Formula; Symmetry; Theory; Remark; Mixing enthalpy (reference states: Ti and Sc, both in space group P63/mmc) [meV/atom]
TiSc; Pmma, orthorhombic; r2SCAN-L; doubtful: it includes the strain energy of another functional's geometry; 79.14